Calculations on a neutral Mg-on-Al antisite in Mg3RhAl3Si2 (P31m) (54-atom cell) with DFT (LDA) yield a density of states N(E) averaged over approximately E$_F$ ± 0.4 eV of 0.328 states/eV per atom.
With DFT (LDA), we obtain for ordered HfS$_{0.75}$Se$_{0.75}$Te$_{0.5}$ (P3m1) a density of states N(E) averaged over approximately E$_F$ ± 0.4 eV of 0.232 states/eV per atom.
With r2SCAN+SOC, we obtain for HfRh$_2$Ga (I4/mmm) a density of states N(E) averaged over approximately E$_F$ ± 0.4 eV of 0.275 states/eV per atom.
With DFT (PBEsol), we obtain for TiVPt3Si5 (P3m1) a density of states N(E) averaged over approximately E$_F$ ± 0.4 eV of 0.614 states/eV per atom.
Calculations on P substituting for C (site 1 of 3) in SnSi5C3Ge3 (Pmm2) (1 in 12) with hybrid DFT (HSE06) yield a density of states N(E) averaged over approximately E$_F$ ± 0.4 eV of 0.076 states/eV per atom.
Calculations on PtTe (R$\bar{3}$m) with HSE06+D3(BJ) yield a density of states N(E) averaged over approximately E$_F$ ± 0.4 eV of 0.360 states/eV per atom.
With MS1, we obtain for Hf$_3$Si (Pm$\bar{3}$n) a density of states N(E) averaged over approximately E$_F$ ± 0.4 eV of 1.036 states/eV per atom.
Calculations on the $\mathrm{Ni_{Cu}}$ defect in Sr$_2$Cu (I4/mcm) (1 of 8 replaced) with DFT (PBEsol) yield a density of states N(E) averaged over approximately E$_F$ ± 0.4 eV of 0.810 states/eV per atom.